Calculations on a vacancy–Al defect pair (VN–AlSi) in β-trisilicon tetranitride (charge -1, spin 1/2, on the N site with 3 Si at a mean 1.73 Å, about Cs symmetry, nucleus: N with 2 Si at 1.70 Å and 1 Al at 1.89 Å, 2.98 Å from the atom with the most spin) with DD-PBE0 on HSE06 geometries yield an a_iso(¹⁴N) of 10.8 MHz, an axial part b of the ¹⁴N hyperfine interaction (A∥ = a_iso + 2b) of 1.25 MHz, a ¹⁴N NQCC of -2.02 MHz and an atomic spin population (Voronoi partitioning) of 0.028 electrons.